Computed values

[PBEsol on rescaled r2SCAN geometries] cubic Mo [Im-3m, no. 229], substitutional-interstitial Ru-O pair (Ru on the Mo site), supercell of 108 sites, pair distance 2.95 Å, 2 shared host neighbours, O with 4 neighbouring Mo (remark: not checked against measurements; the interaction reaches far, so further shells and periodic images may matter): binding energy (positive if they attract) = 0.198 eV